Computed values

| Crystal | Space group | Case | Theory | Result |
|---|---|---|---|---|
| CdI2-type SiS2 | - | +1% uniaxial strain along [11-20], other dimensions held | HSE06+D3 | nearest-neighbor distance averaged over all atoms 2.285 angstrom; shortest S nearest-neighbour distance 2.285 angstrom; longest S–neighbour distance in the first coordination sphere 2.298 angstrom |
| L10 PdNi | - | - | HSE06 | density of states within about 0.2 eV of the Fermi energy 0.375 states/eV per atom; spin polarization around the Fermi energy -51.60 %; second-order elastic constant C11 252.0 GPa; second-order elastic constant C12 61.39 GPa; second-order elastic constant C13 139.4 GPa; second-order elastic constant C33 210.5 GPa |
| tetragonal RuSrP | P4/nmm, tetragonal | - | MACE-MPA-0 (machine-learned potential) | volume per atom 24.4 Å³/atom |
| trigonal Pt2SnSe6 | P-3m1, trigonal | +1% biaxial strain in the (0001) plane | HSE06+D3(BJ) | calculated electronic band gap 0.00 eV |
| rhombohedral ordered Mg0.75Zn0.25Ge2 | R-3m, rhombohedral | - | r²SCAN | mass density 4.850 g cm⁻³; nearest-neighbor distance averaged over all atoms 2.625 angstrom; unit cell dimension a 7.846 angstrom; c-axis lattice parameter 13.86 angstrom; ⟨d⟩ from the Zn site to its 8 NNs 2.846 angstrom |
| Ti2MoAlN2 | Imm2 | at 12 GPa | r2SCAN+SOC | density of states within about 0.2 eV of the Fermi energy 0.608 states/eV per atom |
| Pd2AuZn | Cmmm | - | AM05 | density of states within about 0.4 eV of the Fermi energy 0.299 states/eV per atom |
| tetragonal In2CoSc3 | P4/mmm, tetragonal | - | BEEF-vdW | magnetization M 0.07 μB per atom |